[transition-state theory on HSE06-D3(BJ)//r2SCAN+rVV10] a-SiO2 (4.1 OH/nm²), reaction O-H* + HfCp2Cl2 → O-Hf(C5H5)2Cl* + HCl (HfCp2Cl2 = dichlorobis(cyclopentadienyl)hafnium) at a full inhibitor layer of acetic acid (bound by AcOH + OH* → C2H3O2* + H2O; 3.4 per nm²), less one molecule per cell,, cell footprint 1.45 nm², gas pressure set to 10 Pa (remark: not checked against measurements; an unconfirmed saddle; one patch of a glass that a learned potential made; the slab has a lower form; with estimated vibrations): activation energy of the reaction from the adsorbed state, from the local Arrhenius slope at 250 °C = 1.00 eV, log10(k/s⁻¹) from the adsorbed state at 250 °C = 1.8, log10 of the backward rate constant (s⁻¹) at 250 °C = 12.4, log10 of the reactive sticking probability at 250 °C = -6.5